With r²SCAN ΔSCF, we obtain for the Ge-S pair (Ge_Si–S_Si) in elemental silicon-I (charge 0, atom: S with 3 Si at 2.36 to 2.39 Å and 1 Ge at 2.77 Å, part of the defect) (remark: such values missed their lab check, which had only other elements; one k-point can split like atoms by about 0.3 eV) an initial-state term of ΔEB(S 2p) (reference: S on the Si site, defect charge 0) of -0.14 eV.